Simulation summary

With SevenNet-0 (machine-learned potential), we obtain for CoNi<sub>3</sub>Pt<sub>8</sub> (Pm-3m, No. 221) a lowest optical phonon at the zone centre (negative if imaginary) of -41.39 cm⁻¹.